| crystal | symmetry | system | functional | DOS within ~0.4 eV of E_F [states/eV per atom] |
|---|---|---|---|---|
| Ca-Zn compound CaZn11 | I4_1/amd | neutral vacancy on the zinc sublattice (V(Zn)) (site 1 of 3), supercell size: 24 atoms | DFT (PBEsol) | 0.233 |
| Hf3S3Se2Te | P3m1 | chlorine incorporated on the tellurium sublattice (Cl(Te)), on 1 of 4 sublattice sites | vdW-DF-cx | 0.240 |